DFT results

We ran r²SCAN on Zn<sub>2</sub>Ca<sub>3</sub>Ge<sub>4</sub> (space group #12) and found that its unit-cell parameter a is 11.20 Å, its b is 4.221 Å, its c is 8.297 Å, its calculated density is 4.724 g/cc, its ⟨d<sub>NN</sub>⟩ is 2.690 Å and its cell angle beta (conventional cell) is 103.9 °.
When Ru3CoAgAl5 (space group Cm) is calculated with PBEsol+DMFT, the highest long-lived on-site d-electron moment in the paramagnetic (PM) phase is 1.750 μ_B and the largest instantaneous d-shell moment m<sub>inst</sub> is 1.946 μ_B.